CuGa3As2Te2 in P-4m2, -0.5% biaxial strain in the (110) plane / PET-OMat-S+D3(BJ) (machine-learned potential) / strain energy E$_{s}$: 0.386 meV atom⁻¹ / direction-averaged in-plane stress σ$_{ip}$ (positive for tension): -0.469 GPa
ordered Sn$_{0.5}$Ge$_{0.25}$Si$_{0.25}$ in C2, #5, +2.4% uniaxial strain along [100] / GFN1-xTB (tight binding) / strain energy E$_{s}$: 3.568 meV atom⁻¹ / stress along the uniaxial loading direction (positive for tension): 1.673 GPa